First-principles data

## Ag2CuAsS4 (I-4), (110) surface, ending in S over AgCu
r²SCAN results
work function Φ: 5.96 eV

## ZrSe2 (P-6m2), layer: kind 2 of 3
HSE results
calculated Eg (monolayer): 1.52 eV

## AuNi₂Y₂(001) surface (Cmmm), terminated by half a layer of Y over Ni₂Au
r²SCAN results
E_surf: 1.52 J m-2

## perovskite BiInO₃(110) surface (Pna2₁), terminated by half a layer of Bi over half a layer of O, half a layer of Bi and 2 O, from the bulk band edges
HSE results
electron affinity χ: 1.94 eV

## Al₃CuNi₂(100) surface (P4/mmm), terminated by half a layer of Al over Ni₂Cu
r²SCAN results
E_surf: 2.24 J m-2

## zinc-blende GaSb (F4̄3m), Sn substituting for Sb (Sn_Sb), at the defect's most favorable μ limit
r²SCAN+rVV10 with HSE06 band edges results
defect formation energy at mid-gap: 0.07 eV

## baddeleyite (O₂Zr), W interstitial (Wᵢ)
r²SCAN with HSE06 band edges results
remark: further charges may be stable
unpaired-spin count for q = +6: 0.00
unpaired-spin count for q = +5: 1
unpaired-spin count for q = +4: 0.00
unpaired-spin count for q = +3: 1
unpaired-spin count for q = +2: 0.00
unpaired-spin count for q = +1: 1

## SrP3 (C2/m), (110) surface, ending in Sr over P, from the bulk band edges
HSE results
IP: 3.84 eV